Simulation summary

* amorphous MoO3 with 4.1 OH per nm² (a model of molybdenum's native oxide), bis(ethylcyclopentadienyl)ruthenium adsorbed on a full inhibitor layer of pyridine (bound by pyridine → C5H4N* + H*; 2.0 per nm²), less one molecule per cell,, 1.46 nm² cell, gas at 10 Pa: transition-state theory on HSE06-D3(BJ)//r2SCAN+rVV10 (remark: not checked against measurements; one patch of a glass that a learned potential made; with estimated vibrations) log10 of the equilibrium fractional coverage by the intact molecule, ignoring reactions (250 °C) -5.8
* OH-terminated hexagonal La2O3(0001) at a coverage of 10.0 OH nm⁻², MoF6 adsorbed, lateral cell area 1.20 nm², under 10 Pa of gas: transition-state theory on optB88-vdW//r2SCAN+rVV10 (remark: not checked against measurements; includes a surface proton's move; the slab has a lower form; the surface has many forms, and lower ones may exist) log10 of the equilibrium fractional coverage by the intact molecule, ignoring reactions (250 °C) 0.0
* O-covered TiN(111) (1 ML O in the sites the next N layer would occupy), 1/3 of the O carrying H, Mo(C6H6)2 adsorbed, lateral cell area 0.93 nm², under 10 Pa of gas: transition-state theory on r2SCAN+rVV10 (remark: not checked against measurements; a structure isn't fully relaxed) log10 of the equilibrium fractional coverage by the intact molecule, ignoring reactions (250 °C) -3.9
* bare Ru(10-10) slab, MoO2Cl2 adsorbed on a full inhibitor layer of aniline (bound by aniline → C6H6N* + ½ H2; 3.3 per nm²), less one molecule per cell,, lateral cell area 0.92 nm², under 10 Pa of gas: transition-state theory on optB88-vdW//r2SCAN+rVV10 (remark: not checked against measurements; its electronic state is in doubt; r2SCAN+rVV10's magnetism here may be an artefact; with estimated vibrations) log10 of the equilibrium fractional coverage by the intact molecule, ignoring reactions (400 °C) 0.0
* hydroxylated rutile SnO2 (110) slab with 4.7 terminal OH/nm² and 4.7 bridging OH/nm², MoO2Cl2 adsorbed on a full inhibitor layer of (dimethylamino)trimethylsilane (bound by SiMe3(NMe2) + H* → SiC3H9* + C2H7N; 2.3 per nm²), less one molecule per cell,, lateral cell area 1.29 nm², under 10 Pa of gas: transition-state theory on optB88-vdW//r2SCAN+rVV10 (remark: not checked against measurements; sensitive to the slab's thickness; with estimated vibrations) log10 of the equilibrium fractional coverage by the intact molecule, ignoring reactions (400 °C) -7.2
* Si0.5Ge0.5(100) surface with each dimer's Si bearing OH and its Ge bearing H, on alternate sides of the dimer row, HfCl4 adsorbed, lateral cell area 1.22 nm², under 10 Pa of gas: transition-state theory on rev-vdW-DF2//r2SCAN+rVV10 (remark: not checked against measurements; one random arrangement of the alloy) log10 of the equilibrium fractional coverage by the intact molecule, ignoring reactions (250 °C) -4.0
* bare Ir(111) slab, MoO2Cl2 adsorbed on a full inhibitor layer of (dimethylamino)trimethylsilane (bound by SiMe3(NMe2) → SiC5H14N* + ½ H2; 1.9 per nm²), lateral cell area 1.59 nm², under 10 Pa of gas: transition-state theory on r2SCAN+rVV10 (remark: not checked against measurements; with estimated vibrations) log10 of the equilibrium fractional coverage by the intact molecule, ignoring reactions (400 °C) -6.8
* bare Co(0001) slab, (1,3-cyclohexadiene)(p-cymene)ruthenium adsorbed, lateral cell area 1.47 nm², under 10 Pa of gas: transition-state theory on optB88-vdW//r2SCAN+rVV10 (remark: not checked against measurements; a lower, reacted state exists) log10 of the equilibrium fractional coverage by the intact molecule, ignoring reactions (250 °C) -2.9
* bare W(110), HfCl4 adsorbed on a full inhibitor layer of 1,2-ethanedithiol (bound by ethanedithiol → C2H5S2* + ½ H2; 3.4 per nm²), less one molecule per cell,, 1.48 nm² cell, gas at 10 Pa: transition-state theory on optB88-vdW//r2SCAN+rVV10 (remark: not checked against measurements; with estimated vibrations) log10 of the equilibrium fractional coverage by the intact molecule, ignoring reactions (250 °C) 0.0
* a-HfO2 with an OH site density of 6.7 sites/nm², tetraisopropoxohafnium adsorbed on a full inhibitor layer of bis(dimethylamino)dimethylsilane (bound by SiMe2(NMe2)2 + H* → SiC4H12N* + C2H7N; 1.7 per nm²), lateral cell area 1.19 nm², under 10 Pa of gas: transition-state theory on ωB97M-V//r2SCAN+rVV10 (remark: not checked against measurements; crowded by its periodic images; one patch of a glass that a learned potential made; with estimated vibrations) log10 of the equilibrium fractional coverage by the intact molecule, ignoring reactions (250 °C) -5.9
* bare Rh(111), MoO2Cl2 adsorbed on a full inhibitor layer of (dimethylamino)trimethylsilane (bound by SiMe3(NMe2) → SiC5H14N* + ½ H2; 2.0 per nm²), 0.99 nm² cell, gas at 10 Pa: transition-state theory on r2SCAN+rVV10 (remark: not checked against measurements; r2SCAN+rVV10's magnetism here may be an artefact; with estimated vibrations) log10 of the equilibrium fractional coverage by the intact molecule, ignoring reactions (400 °C) 0.0
* model SiOCH: methylated a-SiO2, 2.8 Si-CH3 nm⁻², 1.4 OH nm⁻², bis(hexafluoroacetylacetonato)copper adsorbed, lateral cell area 2.90 nm², under 10 Pa of gas: transition-state theory on HSE06-D3(BJ)//r2SCAN+rVV10 (remark: not checked against measurements; one patch of a glass that a learned potential made; the slab may have a lower form) log10 of the equilibrium fractional coverage by the intact molecule, ignoring reactions (250 °C) -4.7
* clean NiSi(010) facet (space group No. 62 in the Pnma setting, shortest lattice vector b), tricarbonyl(trimethylenemethane)ruthenium adsorbed on a full inhibitor layer of butanethiol (bound by BuSH → C4H9S* + H*; 4.4 per nm²), less one molecule per cell,, lateral cell area 1.13 nm², under 10 Pa of gas: transition-state theory on rev-vdW-DF2//r2SCAN+rVV10 (remark: not checked against measurements; a better pose may have been missed; the reference layer relaxed to a lower form; the slab has a lower form; with estimated vibrations) log10 of the equilibrium fractional coverage by the intact molecule, ignoring reactions (250 °C) -12.6
* bare Mo(110) slab, (tert-butylimido)tris(dimethylamido)tantalum adsorbed on a full inhibitor layer of butanethiol (bound by BuSH → C4H9S* + ½ H2; 5.9 per nm²), lateral cell area 1.54 nm², under 10 Pa of gas: transition-state theory on rev-vdW-DF2//r2SCAN+rVV10 (remark: not checked against measurements; with estimated vibrations) log10 of the equilibrium fractional coverage by the intact molecule, ignoring reactions (250 °C) -11.5
* a-Al2O3 with an OH site density of 7.2 sites/nm², MoOF4 adsorbed on a full inhibitor layer of acetylacetone (enol) (bound by Hacac + OH* → C5H7O2* + H2O; 3.6 per nm²), less one molecule per cell,, lateral cell area 1.11 nm², under 10 Pa of gas: transition-state theory on optB88-vdW//r2SCAN+rVV10 (remark: not checked against measurements; one patch of a glass that a learned potential made; the slab has a lower form; with estimated vibrations) log10 of the equilibrium fractional coverage by the intact molecule, ignoring reactions (400 °C) -4.8
* bare Cu(111), triethylaluminium adsorbed on a full inhibitor layer of aniline (bound by aniline → C6H6N* + ½ H2; 5.4 per nm²), 1.48 nm² cell, gas at 10 Pa: transition-state theory on rev-vdW-DF2//r2SCAN+rVV10 (remark: not checked against measurements; with estimated vibrations) log10 of the equilibrium fractional coverage by the intact molecule, ignoring reactions (250 °C) -9.5
* amorphous Si3N4 with 4.3 NH2 and 4.3 NH per nm², carrying the product of RuCpEt(CO)2 → RuC9H10O2* (with new covalent bonds), H2 adsorbed, 1.16 nm² cell, gas at 10 Pa: transition-state theory on rev-vdW-DF2//r2SCAN+rVV10 (remark: not checked against measurements; one patch of a glass that a learned potential made; the reference surface relaxed to a lower form; the slab has a lower form) log10 of the equilibrium fractional coverage by the intact molecule, ignoring reactions (250 °C) -7.9
* bare Pt(111), H2O adsorbed on a full inhibitor layer of trimethoxy(propyl)silane (bound by Si(nPr)(OMe)3 → SiC6H15O3* + ½ H2; 1.8 per nm²), 1.67 nm² cell, gas at 10 Pa: transition-state theory on optB88-vdW//r2SCAN+rVV10 (remark: r2SCAN+rVV10 missed its lab check on layers' densities and losses) log10 of the equilibrium fractional coverage by the intact molecule, ignoring reactions (250 °C) -6.9
* Ru(0001) surface covered by disordered RuO2 with 3.8 OH/nm² (Ru native-oxide model), bis(ethylcyclopentadienyl)ruthenium adsorbed on a full inhibitor layer of acetic acid (bound by AcOH + OH* → C2H3O2* + H2O; 3.8 per nm²), less one molecule per cell,, lateral cell area 1.57 nm², under 10 Pa of gas: transition-state theory on optB88-vdW//r2SCAN+rVV10 (remark: not checked against measurements; a better pose may have been missed; its electronic state is in doubt; one patch of a glass that a learned potential made; the reference layer relaxed to a lower form; with estimated vibrations) log10 of the equilibrium fractional coverage by the intact molecule, ignoring reactions (250 °C) -4.4
* amorphous TiO2 with 4.1 OH per nm² after the reaction O-H* + Ru(C6H6)(chd) → O-Ru(C6H6)(chd·H)*, H2 adsorbed, lateral cell area 1.46 nm², under 10 Pa of gas: transition-state theory on HSE06-D3(BJ)//r2SCAN+rVV10 (remark: not checked against measurements; one patch of a glass that a learned potential made) log10 of the equilibrium fractional coverage by the intact molecule, ignoring reactions (250 °C) -7.4
* wurtzite CoO(0001) with 5.7 bridging OH per nm² (a model of cobalt's native oxide), tricarbonyl(trimethylenemethane)ruthenium adsorbed on a full inhibitor layer of (dimethylamino)trimethylsilane (bound by SiMe3(NMe2) + H* → SiC3H9* + C2H7N; 2.8 per nm²), less one molecule per cell,, 1.40 nm² cell, gas at 10 Pa: transition-state theory on rev-vdW-DF2//r2SCAN+rVV10 (remark: not checked against measurements; this method nearly closes the oxide's gap; with estimated vibrations) log10 of the equilibrium fractional coverage by the intact molecule, ignoring reactions (250 °C) -8.3